DFT results

rhombohedral CeZnPO (R-3m, No. 166), (10-10) in-plane biaxial strain of -0.75% / MACE-MPA-0 (machine-learned potential) / strain energy 1.083 meV/atom / mean biaxial stress (tension positive) -1.310 GPa
orthorhombic HfRhPb (Pnma, No. 62), -0.75% strain applied along the [100] axis / MACE-MPA-0 (machine-learned potential) / strain energy 0.243 meV/atom / stress along the uniaxial loading direction (positive for tension) -0.478 GPa
HgCdSeTe (P3m1), -1.2% uniaxial strain along [1-100] / r2SCAN meta-GGA / strain energy 0.490 meV/atom / stress along the uniaxial loading direction (positive for tension) -0.409 GPa
hexagonal Ba2TlPCl2 (P-6m2, No. 187), -0.75% strain applied along the [1-100] axis / MACE-MPA-0 (machine-learned potential) / strain energy 0.170 meV/atom / stress along the uniaxial loading direction (positive for tension) -0.210 GPa
orthorhombic Ni3HgAlGa (Pmmm, No. 47), (001)-plane biaxial strain: +1%, cell clamped out of plane / MACE-MPA-0 (machine-learned potential) / strain energy 2.320 meV/atom / mean biaxial stress (tension positive) 2.687 GPa
orthorhombic LaMn2Si2N (Cmmm, No. 65), +0.5% strain applied along the [100] axis / MACE-MPA-0 (machine-learned potential) / strain energy 0.291 meV/atom / stress along the uniaxial loading direction (positive for tension) 1.286 GPa
tetragonal Tl2NbO3F (I4mm, No. 107), uniaxial ε_[100] = -1.5%, ε⊥ = 0 / r2SCAN meta-GGA / strain energy 2.428 meV/atom / stress along the uniaxial loading direction (positive for tension) -2.635 GPa
orthorhombic CrV2CN2 (Fmmm, No. 69), (001) in-plane biaxial strain of +0.5% / MACE-MPA-0 (machine-learned potential) / strain energy 0.855 meV/atom / mean biaxial stress (tension positive) 3.151 GPa
Fe3Si (Fm-3m), -1.5% uniaxial strain along [111] / r2SCAN meta-GGA (remark: doubtful) / strain energy 2.298 meV/atom / stress along the uniaxial loading direction (positive for tension) -4.772 GPa
orthorhombic aluminium tetraoxycarbide (Cmc2_1, No. 36), (001) in-plane biaxial strain of +1% / LAK / strain energy 1.919 meV/atom / mean biaxial stress (tension positive) 2.605 GPa
orthorhombic SrAuSn2 (Cmcm, No. 63), +2% strain applied along the [100] axis / SevenNet-0 (machine-learned potential) / strain energy 0.529 meV/atom / stress along the uniaxial loading direction (positive for tension) 0.297 GPa
tetragonal RbZn4As3 (P4/mmm, No. 123), (001) in-plane biaxial strain of -0.5% / DFT (PBEsol) / strain energy 0.414 meV/atom / mean biaxial stress (tension positive) -0.489 GPa